Calculated properties

Crystal; Symmetry; Case; Method; Result
CrCo2Si Heusler alloy; -; -; PBEsol; "mean density of states in a window of roughly ±0.2 eV centred on E_F 0.544 states/eV per atom; average Fermi velocity 1.895 10⁵ m/s; maximum local spin moment 2.007 μB"
Be2GaTi3; P-3m1; (10-10) surface, 14.6 Å film; PBEsol; γ_surf 2.19 J/m^2